CaAl2Si2-type BaCd2As2 (P-3m1); r2SCAN meta-GGA; cell volume per atom 27.8 Å3/atom
Al₂Mo (Fm3̄m); rSCAN (remark: doubtful); cell volume per atom 18.8 Å3/atom
Ti₂MoFe (P2/m), uniaxial strain ε = +1% along [001]; EAM (force field); strain energy 0.654 meV per atom; axial stress under uniaxial loading (tensile positive) 1.321 GPa
Mg₇Ta (Fm3̄m); RPBE (remark: doubtful); electronic density of states near the Fermi level (within about 0.2 eV) 0.381 states/eV per atom
WMoP₃Sb (Cm), constrained to the WMoP₃As lattice; DFT (PBEsol); electronic density of states near the Fermi level (within about 0.2 eV) 0.176 states/eV per atom
rock-salt InN (Fm-3m), +1.5% uniaxial strain along [001]; r2SCAN meta-GGA; lowest Γ-point phonon frequency excluding acoustic modes (imaginary reported as negative) 224.9 cm-1
Ga₆P₅As (Cm); DFT (PBEsol); cell volume per atom 20.5 Å3/atom
La₄O₃S₃ (P2/m); DFT (PBEsol); distance from sulfur to the closest atom in its first coordination shell 2.697 Å; longest center-to-vertex distance in the S coordination polyhedron 2.964 Å
LaSbN₂I₂ (Pmm2), at 4 gigapascals; PBE+D3(BJ); longest center-to-vertex distance in the Sb coordination polyhedron 2.191 Å; ΔV/V_0 -9.182 %
TaWSe4 (P-3m1); DFT-LDA; electronic density of states near the Fermi level (within about 0.4 eV) 0.361 states/eV per atom
cubic pyrochlore Cd₂Re₂O₇; DFT (PBEsol); electronic density of states near the Fermi level (within about 0.4 eV) 0.582 states/eV per atom; spin polarisation near the Fermi level -4.73 %; largest atomic spin magnetic moment 0.189 μ_B
LuAl₃O₆ (R3); PBE+D3; directional harmonic mean hole mass ⟨1/m_h*⟩⁻¹ 2.349 m_0
CrAlO₂Cl₂ (Pmm2); rev-vdW-DF2 (remark: doubtful); directional harmonic mean hole mass ⟨1/m_h*⟩⁻¹ 1.029 m_0
InGaPAs (R3m), -1% biaxial strain in the (0001) plane; DFT (PBE); lowest Γ-point phonon frequency excluding acoustic modes (imaginary reported as negative) 55.61 cm-1
gahnite (zinc aluminate); GLLB-SC; theoretical minimum direct band gap 6.464 eV
HfTaNb₂Si₄ (Pmmm), at 20 gigapascals; DFT (PBE); cell volume per atom 14.7 Å3/atom
Ni₃AsO₄F₃ (R3); PBE+U; formation energy -1.67 eV/atom
h-barium titanate, -3% (0001) biaxial strain; DFT (PBE); lattice parameter a 5.601 Å; unit cell dimension c 14.30 Å; crystallographic density D_x 5.977 g/cc; mean nearest-neighbour distance 2.133 Å; distance from oxygen to the closest atom in its first coordination shell 1.947 Å; longest center-to-vertex distance in the O coordination polyhedron 2.003 Å [expt.: unstrained BaTiO3 (hexagonal, P63/mmc): a = 5.735, c = 14.05 Å, density = 5.806 g/cm³]
TiSi₂O₆ (C222), -1.5% (001) biaxial strain; DFT (PBEsol); cell volume per atom 15.6 Å3/atom
InGaAsSb (R3m), under biaxial strain of +3% in the (101̄0) plane, other dimensions fixed; optB88-vdW; density of states at the Fermi level 0.132 states/eV per atom; strain energy 16.50 meV per atom; average in-plane stress (σ_xx + σ_yy)/2 (tensile > 0) 2.670 GPa
Cs2YAgF6 (Fm-3m), +1.5% biaxial strain in the (110) plane; r2SCAN meta-GGA; strain energy 1.456 meV per atom; average in-plane stress (σ_xx + σ_yy)/2 (tensile > 0) 0.779 GPa
Cs₂Pb₂Cl₃Br₃ (P4̄m2); MACE-MPA-0 (machine-learned potential); cell volume per atom 40.8 Å3/atom
MoSSe (P3m1), +3% biaxial strain in the (0001) plane; PBE+D3(BJ); strain perpendicular to the (0001) plane -1.072 %
Zn₆CN₂Te (Pmn2₁), +1.2% (100) biaxial strain; PET-MAD-S 1.6 (machine-learned potential); cell volume per atom 18.5 Å3/atom